Simulation summary

Crystal; Symmetry; Method; Energy of mixing ΔE_mix (reference states: BP and BSb, both in space group P63mc) [meV per atom]
B3 P1 Sb2; Cmc2_1; PET-OMat-S+D3(BJ) (machine-learned potential); 31.45